Computed values

HfZrO4 [Cmmm], In on Zr's site | r2SCAN meta-GGA | Bader charge of the In atom (defect charge +1): 1.98 e